Simulation summary

NbVO₅ [Pnma, orthorhombic], Mn_{Nb} defect, sublattice concentration 1/4
functional: DFT (r2SCAN)
total spin moment m_s of the cell: 2 μB
largest local magnetic moment (spin contribution): 2.366 μB